Computed values

Compound  Symmetry  System  Theory  Remark  Result
LuScO2  R-3m  -  optB88-vdW  doubtful  calculated occupied-unoccupied gap 0.000 eV
cadmium carbodiimide (CdCN2)  R-3m, rhombohedral  substitutional Mo on the Cd site, 1 in 8  PBEsol  -  calculated occupied-unoccupied gap 0.000 eV
rock-salt SnTe  Fm-3m  I substituting for Te, 1 in 16  r2SCAN  -  calculated occupied-unoccupied gap 0.000 eV
Zr3Au2Al  I41/amd, tetragonal  neutral Zr-on-Al antisite defect, 48-atom cell  r2SCAN  -  calculated occupied-unoccupied gap 0.000 eV
stannite-type AZTS  -  substitutional Se on the S site, 1 in 16  LDA  -  calculated occupied-unoccupied gap 0.028 eV
In3Ga5TeSe7  P3m1, trigonal  -  LDA  -  calculated occupied-unoccupied gap 0.000 eV
gray arsenic  R-3m, rhombohedral  -  OFR2  -  calculated occupied-unoccupied gap 0.000 eV
Li2GeZrSe4  P2/m, monoclinic  substitutional P on the Se site (next to 2 Ge, 3 Li and 1 Zr), 25% P  r2SCAN+rVV10  -  calculated occupied-unoccupied gap 0.000 eV
Ba3Au2Zn2As4  P-3m1, trigonal  substitutional Cd on the Au site, 1 in 6  HSE06  -  calculated occupied-unoccupied gap 0.000 eV
SrAuAs  P63/mmc, hexagonal  neutral Cu interstitial defect, 24-atom cell  r2SCAN+D4  -  calculated occupied-unoccupied gap 0.000 eV
L12 Pd3Sn  Pm-3m  Y substituting for Sn, 1 in 8  HSE06  -  calculated occupied-unoccupied gap 0.000 eV
Y3ScO6  R-3, rhombohedral  substitutional Ni on the Sc site (site 1 of 2), 1 in 4  DD-r2SCANH  -  calculated occupied-unoccupied gap 0.000 eV; net spin magnetic moment per cell 1 Bohr magnetons; max. atomic spin moment ms 1.409 Bohr magnetons
MgCd3Po4  I-42m, tetragonal  -  TPSS  -  calculated occupied-unoccupied gap 0.073 eV
Ga9NAs8  P31m, trigonal  neutral Ga-site vacancy (site 2 of 4), 36-atom cell  HSE06  -  calculated occupied-unoccupied gap 0.000 eV
Cd5Hg3Se4Te4  Pm, monoclinic  -  GAM  -  calculated occupied-unoccupied gap 0.016 eV
W2MoS5Te  P3m1, trigonal  substitutional As on the S site (site 2 of 5), 1 in 20  HSE06+D3(BJ)  -  calculated occupied-unoccupied gap 0.000 eV
Sn2Si5Ge7  P1, triclinic  neutral Ge-site vacancy (site 7 of 7), 28-atom cell  HSE06  -  calculated occupied-unoccupied gap 0.000 eV
Ta2NbVN4  P-6m2  C substituting for N (next to 3 Ta and 3 V), 1 in 16  SCAN+rVV10  -  calculated occupied-unoccupied gap 0.000 eV
Ruddlesden-Popper Ba2ZrO4  I4/mmm, tetragonal  substitutional Co on the Zr site, 1 in 5  PBEsol  -  calculated occupied-unoccupied gap 0.000 eV
AgHg2BSe4  I-4, tetragonal  substitutional K on the Ag site, 1 in 4  PBEsol+D3(BJ)  -  calculated occupied-unoccupied gap 0.000 eV
Ag6SiSO8  I41/amd, tetragonal  substitutional Na on the Ag site (5-fold site), 1 in 12  HSE06  -  calculated occupied-unoccupied gap 1.315 eV
cadmium indium oxide (CdIn2O4)  I41/amd, tetragonal  substitutional Co on the Cd site, 1 in 4  DD-PBE0  -  calculated occupied-unoccupied gap 2.272 eV; net spin magnetic moment per cell 3 Bohr magnetons; max. atomic spin moment ms 2.658 Bohr magnetons
Ge3Si2  I-4m2, tetragonal  neutral Si-site vacancy (site 1 of 2), 30-atom cell  LDA  -  calculated occupied-unoccupied gap 0.000 eV
In2Ga2As3Sb  Pmm2  Hg substituting for Ga (next to 4 As), 1 in 8  r2SCAN+SOC  -  calculated occupied-unoccupied gap 0.000 eV